DFT results

Formula  System  Functional  Remark  Transition level above valence band of 4H-SiC (+3/+2) [eV]
C vacancy with added 3 H near the interface of nitrided SiO2 on the polar faces of 4H-SiC  3.8 Å into the 4H-SiC from interface 1, the Si face, (0001), of 4H-SiC against nitrided SiO2  HISS  one site in one model; a metastable level in HSE06; the same calculation in HSE06 missed its lab check  1.43